TiSnS3 (space group Pnma), (100) surface, ending in Sn over S, S, Ti and S, from the bulk band edges / r2SCAN+rVV10 / ionisation energy: 4.78 eV
huntite-type holmium aluminum borate(11-23), terminated by half a plane of O over Al (out of Al2BO), B, 2 O (out of 3 O), half a plane of O, O, half a plane of B, Al, 2 O, 2 O, Al2B (out of Al2BO) and B, from the bulk band edges / r²SCAN (remark: 4f levels left out) / ionisation energy: 7.77 eV